We ran r2SCAN meta-GGA on AuORb in #139 and found that its O quadrupolar coupling constant C<sub>Q</sub> (absolute value) is 7.26 MHz and its highest NQR transition frequency for O is 2.14 MHz.

We ran r2SCAN meta-GGA on B<sub>2</sub>Ir<sub>3</sub>Mg in #191 and found that its interband part of Im ε(ω) at a photon energy of 0.5 eV is 4.5, its interband part of Im ε(ω) at a photon energy of 0.75 eV is 16, its interband part of Im ε(ω) at a photon energy of 1 eV is 19, its interband part of Im ε(ω) at a photon energy of 1.25 eV is 11, its interband part of Im ε(ω) at a photon energy of 1.5 eV is 9.8 and its interband part of Im ε(ω) at a photon energy of 2 eV is 13.

When FeP<sub>2</sub>Ta in #62 is calculated with r2SCAN meta-GGA, the d<sub>NN</sub>(Fe–P) is 2.28 Å and the d<sub>NN</sub>(Ta–P) is 2.51 Å.

When BaOTeZn in #186 is calculated with r²SCAN+rVV10, the d<sub>NN</sub>(Zn–O) is 1.89 Å, the d<sub>NN</sub>(Ba–O) is 2.56 Å and the d<sub>NN</sub>(Zn–Te) is 2.68 Å.

We ran r2SCAN meta-GGA on Ir<sub>3</sub>PtSi<sub>4</sub>Y<sub>2</sub> in #115 and found that its Bader partial charge averaged over Y sites is 1.81 e, its Bader partial charge averaged over Ir sites is -2.18 e, its Bader partial charge averaged over Pt sites is -1.30 e and its Bader partial charge averaged over Si sites is 1.05 e.

When AsGeRu<sub>2</sub> in #26 is calculated with r2SCAN meta-GGA, the d<sub>NN</sub>(Ru–Ge) is 2.47 Å and the d<sub>NN</sub>(Ru–As) is 2.48 Å.

When C7H10BrNO4S in P-1 is calculated with r²SCAN+rVV10, the d<sub>NN</sub>(H–O) is 1.00 Å, the d<sub>NN</sub>(H–N) is 1.03 Å, the d<sub>NN</sub>(C–H) is 1.08 Å, the NN C–C separation is 1.38 Å, the d<sub>NN</sub>(O–S) is 1.45 Å and the d<sub>NN</sub>(C–Br) is 1.90 Å.

We ran r2SCAN meta-GGA on Mn<sub>12</sub>Zr in #5 and found that its NN Mn–Mn separation is 2.47 Å and its d<sub>NN</sub>(Zr–Mn) is 2.97 Å.

We ran r²SCAN+rVV10 on C<sub>13</sub>H<sub>16</sub>N<sub>4</sub>O<sub>2</sub> in #18 and found that its valence-band separation E<sub>v1</sub> − E<sub>v2</sub> is 0.00 eV.

We ran r2SCAN meta-GGA on Mg<sub>4</sub>Pt<sub>5</sub>Ti in #123 and found that its d<sub>NN</sub>(Mg–Pt) is 2.72 Å and its d<sub>NN</sub>(Ti–Pt) is 2.72 Å.

We ran r2SCAN meta-GGA on PtScY in #189 and found that its ΔE<sub>f</sub> is -1.03 eV atom⁻¹.

When inverse spinel CuGa<sub>2</sub>O<sub>4</sub> in #74 is calculated with r2SCAN meta-GGA, the copper 3d occupation number per atom is 9.2, the occupied Cu 3d band center relative to the valence band maximum is -2.42 eV, the gallium 4s occupation number per atom is 0.5, the occupied Ga 4s band center relative to the valence band maximum is -7.29 eV, the gallium 4p occupation number per atom is 0.7 and the occupied Ga 4p band center relative to the valence band maximum is -5.23 eV.